{"compound": "GeSb2S2Te2", "space_group": "R3m", "system": "ultrathin sheet, 1 ML", "method": "hybrid DFT (HSE06)", "remark": "doubtful", "E_vac − E_CBM [eV]": 5.17}